Calculated properties

- InSn3Sb (R-3m), (11-26) surface: r2SCAN+rVV10 surface formation energy 0.74 J m-2
- (001)-oriented Li2Se2O7 surface (P-1): r²SCAN surface formation energy 0.22 J m-2
- (001)-oriented NaSrBiO4 surface (P4_122), alt. termination: r²SCAN (remark: may be polar) surface formation energy 0.73 J m-2
- (10-13)-oriented Cr2Mn3H5 surface (P-3m1): r²SCAN surface formation energy 1.53 J m-2